DFT results

Within r²SCAN, Ti6C2ON3 (C2/m) is found to have a bulk modulus of 267 GPa. La₂CoSnO₆ (P2₁/c, no. 14) was studied in r2SCAN+U, where its bulk modulus equals 156 GPa. Within r2SCAN+rVV10, La₄Te₃ (I4̄3d, no. 220) is found to have a bulk modulus of 63 GPa. Ba₂SiSe₄ (P2₁/m, no. 11) was studied in r2SCAN+rVV10, where its bulk modulus equals 32 GPa. beta1-NdMg₃ was studied in r²SCAN, where its bulk modulus equals 41 GPa. NH₄CaCl₃ (Pmc2₁, no. 26) was studied in r²SCAN, where its bulk modulus equals 28 GPa. Within r²SCAN, Ca₂CoAl₄Ge₂ (I4/mmm, no. 139) is found to have a bulk modulus of 75 GPa. Within r²SCAN, ScHf₂Fe₃ (P4/mmm, no. 123) is found to have a bulk modulus of 163 GPa. CuAuZnAl (F4̄3m, no. 216) was studied in r²SCAN, where its bulk modulus equals 140 GPa. Ba₂GeTe₄ (Ama2, no. 40) was studied in r2SCAN+rVV10, where its bulk modulus equals 23 GPa. Ag₂Zn(SCN)₄ (C2/c, no. 15) was studied in r²SCAN, where its bulk modulus equals 13 GPa. Within r²SCAN, BaZnIn (C2/m) is found to have a bulk modulus of 23 GPa. Within r²SCAN, CaRuP (P4/nmm, no. 129) is found to have a bulk modulus of 68 GPa. BaIn₂Te₂S₂ (Cccm, no. 66) was studied in r2SCAN+rVV10, where its bulk modulus equals 29 GPa. Within r²SCAN, La₅Ge₃N (I4/mcm, no. 140) is found to have a bulk modulus of 46 GPa. NiRh₄Al₅ (P4/mmm, no. 123) was studied in r²SCAN, where its bulk modulus equals 207 GPa.